Computed values

With HSE06+D3, we obtain for beta-PbO (uniaxial strain ε = -0.8% along [001]) a longest distance from Pb to its first shell of neighbours of 2.449 Å and a mean transverse strain of 0.332 %.